{"formula": "InAgS2", "sg": "Aem2, orthorhombic", "xc": "PET-OMAD-S (machine-learned potential)", "E_f [eV/atom]": -0.39}
{"formula": "TiBaO2S", "sg": "Pm, monoclinic", "xc": "revPBE", "remark": "doubtful: it includes the strain energy of another functional's geometry", "E_f [eV/atom]": -2.56}
{"formula": "21R-SiC", "sg": "R3m, rhombohedral", "xc": "DFT-PBEsol", "E_f [eV/atom]": -0.27, "experiment": "SiC (3C, F-43m): formation enthalpy = -62.7 kJ/mol (298 K)"}
{"formula": "Fe5Co3Pt2", "sg": "P4/mmm", "xc": "DFT-r2SCAN", "remark": "doubtful: it includes the strain energy of another functional's geometry", "E_f [eV/atom]": -0.23}
{"formula": "Y2SSe2", "sg": "P-6m2, hexagonal", "xc": "DFT-PBE", "E_f [eV/atom]": -1.72}
{"formula": "HfNiSi", "sg": "F-43m", "xc": "PET-OMat-S+D3(BJ) (machine-learned potential)", "E_f [eV/atom]": -0.84}
{"formula": "Pb4C3Ge", "sg": "R3m, rhombohedral", "xc": "rVV10", "E_f [eV/atom]": 1.22}
{"formula": "Sn2PbSrO6", "sg": "I-42m, tetragonal", "xc": "SevenNet-l3i5 (machine-learned potential)", "E_f [eV/atom]": -1.80}
{"formula": "NbHfSiGe", "sg": "Pmm2, orthorhombic", "xc": "DFT-PBEsol", "E_f [eV/atom]": -0.44}
{"formula": "Ge2SbBiS5", "sg": "P3m1, trigonal", "xc": "r2SCAN+rVV10", "E_f [eV/atom]": -0.31}
{"formula": "L21 InCu2Lu", "xc": "DFT-PBEsol", "E_f [eV/atom]": -0.35}
{"formula": "FeCs2S2", "sg": "Ibam, orthorhombic", "xc": "revPBE", "E_f [eV/atom]": -1.03}